First-principles data

Formula  Symmetry  Functional  Result
TiSnTaSe6  P3m1  r2SCAN+rVV10  ρ 6.441 g/cm³; mean NN distance 2.616 Å; cell parameter a 3.628 Å; unit-cell parameter c 18.57 Å; ⟨dNN⟩ (Sn site, 6-fold coordination) 2.661 Å
CaCd3  Pm-3m  DFT-PBEsol  ρ 6.619 g/cm³; mean NN distance 3.223 Å; cell parameter a 4.558 Å; ⟨dNN⟩ (Cd site, 12-fold coordination) 3.223 Å